Cr on Si's site in 3C-SiC (F-43m) (neutral, 2 unpaired electrons) was studied in HSE06 (partly with r²SCAN force constants) + T-matrix and Boltzmann transport (remark: the same calculation in r2SCAN missed its lab check; leaves out scattering by the defect's spin or reorientation; may not be converged in the phonon mesh; from a small supercell, whose images affect the defect strongly), where its threshold defect concentration (lowering the lattice thermal conductivity at 300 K by 10%) equals 6.3e+18 cm⁻³ and its threshold defect concentration (lowering the lattice thermal conductivity at 300 K by 50%) equals 1.4e+20 cm⁻³.